formula, symmetry, theory, result
K2La(NO3)5·2H2O, Fdd2, r²SCAN shifted to the HSE06 gap, direct absorption onset at α = 1 μm⁻¹ 5.65 eV; calculated absorption threshold measured from the band-gap energy 0.03 eV; direct absorption onset at α = 10 μm⁻¹ 6.54 eV; optical absorption coefficient for vertical transitions at a wavelength of 589 nm 0.00 per μm; theoretical maximum power conversion efficiency of a 0.5 μm thick solar cell from direct absorption 0.0 %
Au2Zn3, P-3m1, r2SCAN, hyperbolic spectral bandwidth Δ(ħω) 0.00 eV; average imaginary part of the interband relative permittivity (800–2500 nm) 20
LaY3Mg, C2/m, r2SCAN, elastic stiffness C46 -2.5 GPa
KAlPo2, I4/mcm, r²SCAN+rVV10 shifted to the HSE06 gap, refractive index for 589 nm light polarised normal to the c axis 2.93; refractive index nc at 589 nm 3.29
LiTl2YbCl6, P21/c, r²SCAN+rVV10, "occupation n_6s per Tl atom 1.9; thallium 6s band centre (filled states only, valence band top at zero) -2.64 eV; occupation n_6p per Tl atom 0.7; occupation n_5d per Yb atom 2.0; occupation n_4f per Yb atom 13.1; ytterbium 4f band centre (filled states only, valence band top at zero) -1.84 eV"
CdH2SCl2, Cmc21, r²SCAN+rVV10, average Bader charge of Cd 1.14 e; average Bader charge of H 0.10 e; average Bader charge of S -0.06 e; average Bader charge of Cl -0.64 e
Ag3SbS3, P21/c, r²SCAN + spin-orbit coupling, spin splitting of the valence band 0.00 meV; linear-in-k valence-band spin-splitting parameter 0.00 eV Å; conduction band spin-splitting energy 0.00 meV; conduction-band spin-splitting coefficient α 0.00 eV Å
Mn2VSbO6, P21/c, HSE06, calculated minimum vertical gap between the valence and conduction bands 3.18 eV; calculated SOC-corrected band gap 3.13 eV
Y4InSnN2, P-6m2, r2SCAN, average Bader charge of Y 1.65 e; average Bader charge of In -1.27 e; average Bader charge of Sn -1.23 e; average Bader charge of N -2.06 e
Cs2WBr4F2, C2/m, r²SCAN+U+rVV10, modulus of the W atomic spin moment with SO coupling 0.85 Bohr magnetons
BaNi2Rh, Pmmn, r2SCAN, occupation n_5p per Ba atom 6.0; Ba 5p-band center vs. EF (occupied states) -13.49 eV; occupation n_3d per Ni atom 8.9; Ni 3d-band center vs. EF (occupied states) -1.65 eV; occupation n_4d per Rh atom 8.5; Rh 4d-band center vs. EF (occupied states) -2.52 eV
α-nickel molybdate, -, r²SCAN+U, elastic stiffness C46 5.0 GPa
Sn2TeI2, R-3m, r²SCAN+rVV10, average Bader charge of Sn 0.84 e; average Bader charge of Te -0.75 e; average Bader charge of I -0.47 e
V2NiAu, P4/mmm, r²SCAN + spin-orbit coupling, magnetocrystalline anisotropy coefficient -1.35 MJ/m³; magneto-crystalline anisotropy energy E_MCA -0.23 meV per magnetic atom
Ba4RhSe, C2/m, r²SCAN+rVV10, shear elastic modulus 6.1 GPa; elastic modulus 15.9 GPa; Poisson's ratio 0.30; ρ 4.42 g/cm3; bulk modulus under hydrostatic loading 11.5 GPa; AU 2.2
Mn2Te3, C2/m, r²SCAN+rVV10, occupation n_3d per Mn atom 5.4; Mn 3d-band center vs. EF (occupied states) -3.69 eV; occupation n_5s per Te atom 1.9; Te 5s-band center vs. EF (occupied states) -11.38 eV; occupation n_5p per Te atom 4.6; Te 5p-band center vs. EF (occupied states) -2.95 eV
Ba5Ga2Al3Ge, P-6m2, r2SCAN, NN Ga–Al separation 2.67 Å; NN Ba–Ga separation 3.41 Å; NN Ba–Ge separation 3.41 Å; dNN(Ba–Ba) 3.67 Å
ScFeOs, Imma, r2SCAN, Sc local moment -0.35 Bohr magnetons; Fe local moment 2.74 Bohr magnetons; Os local moment 0.34 Bohr magnetons
Ti2Rh9Sn, P4/mmm, r2SCAN, plasma frequency 4.49 eV; RMS Fermi velocity 3.80 ×10⁵ m/s; product of resistivity and mean free path 10.1 ×10⁻¹⁶ Ω m²; smallest intraband plasma frequency 3.46 eV; highest plasma frequency ωp in any direction 4.93 eV; ρλ product along the best axis 8.54 ×10⁻¹⁶ Ω m²
RuMo2S4, P-1, r2SCAN, effective mass of holes at an angle of 11° to [01−1] 0.55 m_e; effective mass of holes at an angle of 11° to [1−1−1] 0.99 m_e; effective mass of holes at an angle of 21° to [111] 3.3 m_e
Rh7Zn, Fm-3m, r2SCAN, occupation n_4d per Rh atom 8.2; Rh 4d-band center vs. EF (occupied states) -2.85 eV; occupation n_3d per Zn atom 10; Zn 3d-band center vs. EF (occupied states) -6.97 eV
Zr2Ni9Zn, P4/mmm, r2SCAN, product of resistivity and electron mean free path along the least favourable axis 35.9 ×10⁻¹⁶ Ω m²; spin polarization of the current -3 %
MoNi15Al4, P4/mmm, r2SCAN, mean Mo Bader volume 12.5 Å³; mean Ni Bader volume 12.6 Å³; mean Al Bader volume 5.1 Å³
Hg3MnS2F6, P-3m1, r²SCAN+U+rVV10, NN Mn–F separation 1.81 Å; NN Hg–S separation 2.36 Å
CuAl5Te8, P-42m, r²SCAN+rVV10, shear elastic modulus 22.4 GPa; elastic modulus 56.2 GPa; Poisson's ratio 0.26; ρ 4.80 g/cm3; bulk modulus under hydrostatic loading 38.7 GPa; AU 0.85
La6CoPd3, P21/c, r2SCAN, DOS at the Fermi level 0.91 per eV per atom
Cr3Ni, Cmmm, r2SCAN, calculated energy band gap 0.00 eV
CaPd4InSn2, R-3m, r2SCAN, occupation n_5s per Sn atom 1.4; Sn 5s-band center vs. EF (occupied states) -7.80 eV; occupation n_5p per Sn atom 2.9; Sn 5p-band center vs. EF (occupied states) -3.34 eV
K3Cu3As2, R-3m, r2SCAN, "occupation n_3p per K atom 6.0; potassium 3p band centre (filled states only, valence band top at zero) -14.56 eV; occupation n_3d per Cu atom 9.8; copper 3d band centre (filled states only, valence band top at zero) -1.99 eV; occupation n_4s per As atom 1.7; arsenic 4s band centre (filled states only, valence band top at zero) -10.21 eV"
Na2ScOsO6, C2/m, r2SCAN, formation energy per atom -2.07 eV per atom
MgCd3O4, Cmmm, r²SCAN shifted to the HSE06 gap, RI at 589 nm (along a) 2.25; index of refraction for b-polarized light (589 nm) 2.23; refractive index nc at 589 nm 2.23
KYCuS3, P21/m, r²SCAN+rVV10, imaginary dielectric function ε2 (interband only) at 3 eV 0.40; imaginary dielectric function ε2 (interband only) at 5 eV 4.0